compound  space group  system  functional  remark  result
SrMgRh2Ge2  P4mm, #99  Ga_Ge (site 1 of 2), 1 in 8  HSE06  doubtful: it includes the strain energy of another functional's geometry  energy of substitution 0.0 eV
TiMn2S6  -  Va_Mn× in a sheet, 27-atom cell  HISS  -  total spin moment per cell 15 Bohr magnetons; largest single-site spin moment (m_max) 3.734 Bohr magnetons
MgCd2Cl6  -  Va_Cl× (next to 3 Cd) in a sheet, 27-atom cell  HSE06  doubtful  ionization energy 5.8 eV
Ta5V3Mo4Os4  P-43m, #215  -  OFR2  -  density of states within about 0.4 eV of the Fermi energy 0.430 states/eV per atom
W4Co8Ni3Pt  I4/mmm  -  r²SCAN  -  density of states within about 0.4 eV of the Fermi energy 0.854 states/eV per atom; ΔE_mix vs. P4/mmm WCo2Pt and P4/mmm WCo2Ni 4.057 meV atom⁻¹
ordered Cd0.25Hg0.75S0.25Te0.75  Amm2, #38  Cl_S, 1 in 4  PET-OMat-S (machine-learned potential)  -  energy of substitution -0.9 eV
Y3AlN  Pm-3m, #221  Ge_Al, 1 in 7  r²SCAN  -  unit cell dimension a 4.759 angstrom; average of the 12 shortest interatomic distances from the doping site 3.361 angstrom; relative change in volume per atom -0.642 %
InSbTe4 (010) surface  C2/m, #12  4.3 Å film  PBEsol  -  ionization energy 4.2 eV
BiTe2  C2/m, #12  S_Te (site 3 of 4), 1 in 24  r²SCAN+D3(BJ)  -  energy of substitution -0.1 eV
As2Se3  C2/m, #12  Re_As (6-fold site), 1 in 12  MACE-MPA-0 (machine-learned potential)  doubtful: it includes the strain energy of another functional's geometry  energy of substitution 0.2 eV
ordered Ge1.5Si3.5C  P3m1, #156  -  LDA  -  density of states within about 0.4 eV of the Fermi energy 0.103 states/eV per atom
CsKCl2F2  I4mm  Ba substituting for Cs, 1 in 5  BEEF-vdW  -  total spin moment per cell 1 Bohr magnetons; largest single-site spin moment (m_max) 0.398 Bohr magnetons
RuCo2Ni  P4/mmm, #123  Au_Ru, 25% Au  PBEsol+DMFT  -  largest lasting magnetic moment of any d shell in the paramagnetic regime 0.900 Bohr magnetons; largest instantaneous d-shell moment m_inst 1.673 Bohr magnetons
Au2CuIn2Sn  P-4m2, #115  Zn_Cu, 1 in 4  MACE-MPA-0 (machine-learned potential)  -  energy of substitution -0.7 eV
ilmenite-type ZnSnO3  -  Be_Sn, 1 in 8  r²SCAN  -  total spin moment per cell 2 Bohr magnetons; largest single-site spin moment (m_max) 0.325 Bohr magnetons
rock-salt CdS  Fm-3m, #225  Fe_Cd, 1 in 27  PBEsol  doubtful: the moment doesn't fit the electron count, so bands are partly filled on this k-mesh  total spin moment per cell 4.75 Bohr magnetons; largest single-site spin moment (m_max) 3.615 Bohr magnetons
Ag2SiS3  P21/c  Pt substituting for Ag (4-fold site), 6.25% Pt  r²SCAN  doubtful  calculated largest E_g near the Fermi energy 0.665 eV
In2Al6As6BiSb  Cm, #8  -  PBEsol+D3  doubtful: it includes the strain energy of another functional's geometry  heat of formation -0.2 eV per atom
In3B3P5As  P3m1, #156  Cd_In (site 2 of 3), 1 in 9  HSE06  -  density of states within about 0.4 eV of the Fermi energy 0.083 states/eV per atom
CrSiTe3  R-3, #148  2D form, 2 layers  LDA  doubtful: the k-points may have missed a band edge, or a crossing of bands  electron affinity 4.7 eV
ScPt2Ag  I4/mmm, #139  Hf_Sc, 1 in 8  r²SCAN  -  energy of substitution 0.0 eV
Au3Ag  P63/mmc  neutral Ag vacancy, 24-atom cell  LDA  doubtful  density of states within about 0.4 eV of the Fermi energy 0.241 states/eV per atom
Al7P6As  Imm2, #44  Sn_Al (site 1 of 4), 1 in 14  BLYP  doubtful: it includes the strain energy of another functional's geometry  energy of substitution 2.8 eV
Rb2HOCl  P21/m, #11  -  HSE06  -  calculated band-gap energy 5.1 eV
In3Al2P4As  Imm2  (010) surface, 4.1 Å film  HISS  -  electron affinity 3.4 eV
Y2CoZn  Fm-3m, #225  Cu_Co, 1 in 8  HSE06  -  density of states within about 0.4 eV of the Fermi energy 0.516 states/eV per atom
Mg2Pb2Se3Te  P1  (010) surface, 10.4 Å film  HISS+SOC  doubtful: the cell's symmetry or starting geometry may have kept it from a lower structure  electron affinity 4.1 eV
Cs3RhF6  R-3, #148  Rb_Cs (site 1 of 2), 1 in 9  HSE06  -  calculated largest E_g near the Fermi energy 4.705 eV; calculated HOMO-LUMO energy gap ΔE_HL 4.705 eV
Hf2ZrIrN  Cmcm, #63  -  r²SCAN  -  density of states within about 0.4 eV of the Fermi energy 0.460 states/eV per atom
ScRhAu2  I-4m2, #119  Pd_Au (site 2 of 2), 1 in 16  PBEsol  -  energy of substitution 0.0 eV
Ta2Fe6B  Fm-3m, #225  Ta_Fe×, 36-atom cell  GAM  -  density of states within about 0.4 eV of the Fermi energy 1.018 states/eV per atom; spin polarization around the Fermi energy -47.33 %; largest single-site spin moment (m_max) 1.577 Bohr magnetons
monazite-type BiPO4  -  Si_P, 25% Si  r²SCAN+D4  -  total spin moment per cell 0.957 Bohr magnetons; largest single-site spin moment (m_max) 0.188 Bohr magnetons